| formula | symmetry | method | result |
|---|---|---|---|
| monoclinic KAuTe3 | C2/c | r2SCAN+rVV10 | quadrupole coupling size (Au) 576 MHz; highest NQR line (Au) 288 MHz |
| rhombohedral NiPt | R-3m | r2SCAN + spin-orbit coupling | orbital moments (spins along c, Ni) 0.050 μB; orbital moments (spins along c, Pt) 0.028 μB; orbital moments (spins along a, Ni) 0.025 μB |
| cubic MgTiCo2 | Fm-3m | r2SCAN + spin-orbit coupling | orbital moments (spins along c, Co) 0.046 μB; orbital moments (spins along a, Co) 0.048 μB |
| P63mc MoN(10-10) on Pm-3m KZnF3(100) | - | r2SCAN+rVV10 | interface dipole 1.11 eV |